At the r2SCAN level, TaCo5 (P-62m) shows an average volume per atom of 11.7 Å³ per atom.

According to LDA, PtMoTe4 (C2/m) (remark: doubtful: it includes the strain energy of another functional's geometry) has a formation energy of -0.14 eV atom⁻¹.

According to EAM (force field), Co3NiAl2 (Cm) (remark: doubtful: it relaxed to a cell whose proportions differ from the given one's by over 8%) has an average volume per atom of 12.7 Å³ per atom.

At the PBEsol level, RuNi3Co2 (P3m1) shows a density of electronic states g(E) within roughly 0.2 eV on either side of the Fermi level of 1.466 states/eV per atom, a spin polarisation of the electronic states near the Fermi level of -46.54 % and a maximum local spin moment of 1.656 μB.

At the SG4 level, BaPdZn3 (Pm-3m) shows an incompressibility of 62 GPa.

At the PET-OMat-S+D3(BJ) (machine-learned potential) level, CsZnCdBO3Cl2 (R3) (under an applied pressure of 1.5 GPa) shows an average volume per atom of 23.3 Å³ per atom.

According to r2SCAN, Pt5Ni2 (I4/mmm) (ε = +1.5% along [110], all other strain components zero) has a magnetization M of 0.47 μB per atom.

At the PBEsol level, La3Cu2Sn4 (C2/m) (using the La3Au2Sn4 cell parameters) shows an incompressibility of 53 GPa.

According to r2SCAN, AgAlGeSe4 (I-4) has a G_H of 18.64 GPa, an E_Hill of 47.75 GPa, a C11 of 52.90 GPa, a C12 of 21.55 GPa and a C13 of 32.09 GPa.

At the PET-OMat-S (machine-learned potential) level, ordered NbCoGe0.5Si0.5 (Pmc2_1) shows an average volume per atom of 13.9 Å³ per atom.

According to PBEsol, V3Si5Ge (C2) (remark: without LO-TO splitting) has an ω_max(Γ) of 425 cm⁻¹.

According to r2SCAN, W4Ni (I4/m) ((001)-plane biaxial strain: -1%) has a density of electronic states g(E) within roughly 0.2 eV on either side of the Fermi level of 0.756 states/eV per atom, a ΔE vs. the undeformed cell of 3.237 meV per atom and an average in-plane stress (tensile positive) of -3.421 GPa.

According to PET-OMat-S (machine-learned potential), MnFe5Ga4 (P4/mmm) has a lowest optical phonon frequency at Γ (imaginary shown as negative) of 78.71 cm⁻¹.

According to BEEF-vdW, Hf2VPt (P4/mmm) has a formation energy of -0.51 eV atom⁻¹.

At the HSE12s level, PbCd2SnTe4 (Pmmm) shows a computed E_gap of 0.00 eV.

According to HSE06, ordered YSc0.5Al0.5N2 (C2/m) has a computed minimum direct band gap of 2.339 eV.